Calculated properties

According to SCAN+rVV10, a phosphorus dopant on an oxygen site (PO) (3-fold site) in fergusonite lutetium niobate (1 in every 16 substituted) (remark: doubtful: it includes the strain energy of another functional's geometry) has a substitution energy of 8.12 eV.

According to r2SCAN, Pb substituting for Sn in Cu10Sn3 [P63/m] (1 in 6) has a substitution energy of 0.76 eV.

At the HSE06 level, a scandium dopant on a calcium site (ScCa) in hexagonal Ca2Sb3Sr3 [P6_3/mcm, No. 193] (1 in every 8 substituted) (remark: doubtful: it includes the strain energy of another functional's geometry) shows a substitution energy of 1.17 eV.

At the r2SCAN level, a zirconium dopant on a strontium site (ZrSr) in tetragonal PdSn3Sr [I4mm, No. 107] (1 in every 5 substituted) shows a substitution energy of 2.84 eV.

At the MACE-MPA-0 (machine-learned potential) level, an oxygen dopant on a nitrogen site (ON) (site 4 of 4) in monoclinic ordered Ta0.75Nb1.25CN [Cm, No. 8] (1 in every 12 substituted) shows a substitution energy of -1.60 eV.

According to r2SCAN+D3(BJ), a hydrogen dopant on an oxygen site (HO) (6-fold site) in tetragonal strontium titanate [I4/mcm, No. 140] (1 in every 24 substituted) (remark: doubtful: it includes the strain energy of another functional's geometry) has a substitution energy of 4.41 eV.

According to TPSS, an indium dopant on a germanium site (InGe) (3-fold site) in rhombohedral Ge2N4Zr [R3m, No. 160] (1 in every 8 substituted) (remark: doubtful: it includes the strain energy of another functional's geometry) has a substitution energy of 1.15 eV.

At the HSE06 level, an iodine dopant on a selenium site (ISe) in tetragonal ordered Cd0.25Hg0.75Se [I-42m, No. 121] (1 in every 16 substituted) shows a substitution energy of 0.42 eV.

At the HSE06 level, a lead dopant on a scandium site (PbSc) in rhombohedral AlLu2O6Sc [R3, No. 146] (1 in every 4 substituted) shows a substitution energy of 8.43 eV.

At the r2SCAN level, Ba substituting for Rb in Rb2CdSnCl6 [R-3] (1 in 8) (remark: doubtful) shows a substitution energy of -0.75 eV.

According to PBEsol, a cadmium dopant on an indium site (CdIn) (site 1 of 2) in monoclinic In2PbTe4Th [P2/m, No. 10] (1 in every 8 substituted) has a substitution energy of 0.66 eV.

According to optB88-vdW, a tungsten dopant on an iridium site (WIr) in CsCl-type AlIr (1 in every 16 substituted) (remark: doubtful: it includes the strain energy of another functional's geometry) has a substitution energy of 2.42 eV.

At the r2SCAN+D3(BJ) level, Na substituting for Al (6-fold site) in Pt2Al3 [P-3m1] (1 in 18) shows a substitution energy of 2.15 eV.

According to HSE06, a tin dopant on an arsenic site (SnAs) in tetragonal AsGaPt5 [P4/mmm, No. 123] (1 in every 4 substituted) has a substitution energy of 0.30 eV.

At the HSE06 level, Zr substituting for Ti in TiNb6Ga [Amm2] (1 in 4) shows a substitution energy of 0.17 eV.

According to r2SCAN+SOC, Y substituting for Sc (15-fold site) in Sc5Si3 [P63/mcm] (1 in 30) (remark: doubtful: it includes the strain energy of another functional's geometry) has a substitution energy of 0.17 eV.

According to LDA, Pb substituting for Cu in CaLaCuSe2Te [Cmcm] (1 in 6) (remark: doubtful: it includes the strain energy of another functional's geometry) has a substitution energy of 2.28 eV.

According to r2SCAN, Mg substituting for Sc in ScNi2 [Fd-3m] (1 in 8) has a substitution energy of 0.65 eV.

At the PBEsol level, a phosphorus dopant on a selenium site (PSe) (next to 6 Pb) in monoclinic MgPb5SSe5 [P2/m, No. 10] (1 in every 10 substituted) shows a substitution energy of 1.56 eV.

According to HSE06, a magnesium dopant on a bismuth site (MgBi) in monoclinic Ba2BiO6Ta (1 in every 4 substituted) (remark: doubtful: it includes the strain energy of another functional's geometry) has a substitution energy of -2.54 eV.

According to r2SCAN+rVV10, Nb substituting for Ta (site 3 of 4) in Ta4V2C3 [P3m1] (1 in 16) (remark: doubtful: it includes the strain energy of another functional's geometry) has a substitution energy of 0.18 eV.

At the HSE06 level, Ba substituting for La in La2Ir2Cu [C2/m] (1 in 12) shows a substitution energy of 1.51 eV.

According to PBEsol, a hydrogen dopant on an oxygen site (HO) in cubic rhenium trioxide [Pm-3m, No. 221] (1 in every 24 substituted) (remark: doubtful) has a substitution energy of 3.06 eV.

At the SevenNet-0+D3(BJ) (machine-learned potential) level, P substituting for S in MgCdSTe [I212121] (1 in 8) shows a substitution energy of 2.20 eV.